crystal; case; method; remark; total spin moment for q = +5 [Bohr magnetons]
m-HfO2; W_Hf-C_O associate; HSE06; "C_O–W_Hf(+5) has rearranged away from the named sites; C_O–W_Hf can rearrange into a lower defect"; 1